Compound & Method & Remark & Result \\
\hline
bilayer with MoSSe on top of Mo0.25W0.75Se2 & r2SCAN+rVV10 with HSE06 band edges & - & band offset CBM(MoSSe) − CBM(Mo0.25W0.75Se2) -0.0562 eV \\
BiOI(001)/BaSnO3(110) interface, fit 2 & r2SCAN+rVV10 & - & work of separation W_sep 0.335 J/m2; shortest film–substrate distance 3.35 angstrom; interface dipole Δ 0.0739 eV \\
HfC(100)/ZrN(100) interface & r2SCAN+rVV10 & - & work of separation W_sep 4.25 J/m2; shortest film–substrate distance 2.26 angstrom; CPD 1.96 eV \\
Cu(111)/ZnF2(110) Schottky contact & r2SCAN+rVV10 with HSE06 band edges & this method failed a lab check: a barrier's change between two metals on one substrate & Schottky barrier Φn 1.61 eV; Schottky barrier Φp 4.54 eV \\